We ran r2SCAN on Sc₂TiInN (P4/mmm) and found that its electronic density of states near the Fermi level (within about 0.4 eV) is 0.684 states/eV per atom.